Simulation summary

[DFT (r2SCAN)] U-Nb compound UNb3 (P4/nmm, tetragonal): density = 11.54 g/cm³, energy above competing phases = 61 meV/atom, cohesive energy = 6.13 eV/atom, states at Fermi level = 1.50 per eV per atom